Calculated properties

Calculations on the etch step CHF3(g) → CF2 (near the surface, with no covalent bond to it) + F (on 2 Zr) + H (on 1 O) (CHF3 breaking its C-F bond) on m-ZrO2(001), clean surface (surface unit cell of 1.07 nm²) with transition-state theory on rev-vdW-DF2//r²SCAN+rVV10 (remark: not checked against measurements; other bonds change too; the surface is metastable, as it has a lower form) yield a common logarithm of the reaction frequency per free site in s⁻¹ at 25 °C, gas supplied at 1 Torr of -1.2, a common logarithm of the reaction frequency per free site in s⁻¹ at 250 °C, gas supplied at 1 Torr of 0.1, a common logarithm of the reaction frequency per free site in s⁻¹ at 600 °C, gas supplied at 1 Torr of 1.0, a log10 of the rate coefficient in s⁻¹ for crossing the activation barrier from the adsorbed state, 25 °C of 3.0, a log10 of the rate coefficient in s⁻¹ for crossing the activation barrier from the adsorbed state, 250 °C of 7.1 and a log10 of the rate coefficient in s⁻¹ for crossing the activation barrier from the adsorbed state, 600 °C of 9.3.
With optB88-vdW//rev-vdW-DF2, we obtain for the reaction CHNH* → HCN* + H* on Al/Ru-terminated RuAl(110) (remark: the same calculation in rev-vdW-DF2 missed its lab check) a reaction barrier measured from the adsorbed reactant of 1.26 eV.
With r²SCAN + harmonic transition-state theory, we obtain for iodine interstitial migration in Pt (space group Fm-3m, no. 225) (path through substitutional I formed by Pt kick-out, 1 bar I2 atmosphere, ideal dilute behaviour assumed, compound formation excluded) (remark: not checked against measurements; run without spin, though r2SCAN would give the crystal moments; the small cell strains the interstitial, raising its energy; the small cell strains the saddle, raising its energy; one saddle of the network is mostly a move of host atoms, with an assumed prefactor) a log10 permeability in atoms/(m·s) at 100 °C of -89.4, a log10 permeability in atoms/(m·s) at 400 °C of -41.4 and a log10 permeability in atoms/(m·s) at 800 °C of -19.1.
Calculations on the Ca_Hf–W_Hf pair in monoclinic HfO2 (space group P2_1/c, no. 14) (charge -1, spin 1/2, about C1 symmetry, nucleus: O with 1 W at 1.90 Å, 1 Hf at 2.07 Å and 1 Ca at 2.38 Å, 1.9 Å from the atom with the most spin) with r²SCAN on HSE06 geometries yield an atomic spin population (Voronoi partitioning) of 0.057 electrons.
Calculations on Y on Al's site next to interstitial N in wurtzite AlN (space group P63mc) (charge +2, spin 1/2, about C1 symmetry, nucleus: Al with 4 N at 1.82 to 1.96 Å, 2.79 Å from the atom with the most spin) with HSE06 hybrid DFT (remark: the isotropic part lacks core polarization) yield a smallest-magnitude principal value of the ²⁷Al hyperfine tensor of 18.7 MHz, an intermediate-magnitude principal value of the ²⁷Al hyperfine tensor of 19.0 MHz and a largest-magnitude principal value of the ²⁷Al hyperfine tensor of 41.4 MHz.
With HSE06 hybrid DFT, we obtain for the point defect Rh_Zn in wurtzite ZnO (most stable configuration of each charge state) (remark: not checked against measurements) a transition level ε(0/+) measured from the VBM of 1.44 eV, a d(ET − EV)/dp, +1/0 level of -17 meV/GPa and a ∂(E_CBM − ε(+1/0))/∂P of 33 meV/GPa.
With LAK with a full core hole on r²SCAN geometries, we obtain for an O atom (neighbours Ga at 1.82 Å (which has 4 O), Ga at 1.87 Å (4 O), Ga at 2.19 Å (5 O); 2.62 Å from the defect) at an O vacancy (charge +2; the missing O was bonded to 2 Ga and 1 Zn; nearest metals Ga at 1.6 Å, Ga at 2.4 Å, Zn at 2.7 Å, Ga at 3.0 Å and Ga at 3.5 Å) in amorphous In-Ga-Zn-O (In:Ga:Zn = 1:4:1) (remark: such values missed their lab check; a learned potential made the glass; includes a lasting rearrangement of the glass) an oxygen K-edge absorption threshold shift ΔE relative to the same atom in the absence of the defect of 0.22 eV and a ΔE_centroid (O K-edge XAS, relative to the same atom without the defect) of 0.13 eV.
With RPBE//rev-vdW-DF2, we obtain for the reaction Al(CH3CH(CH2)CH3)2* + ZrF4* → Al(CH3CH(CH2)CH3)2F* + ZrF3* on Al-terminated D023-ZrAl3(110) (remark: the saddle has no imaginary mode on a rigid slab) an activation barrier from reactants adsorbed at infinite separation of 0.84 eV.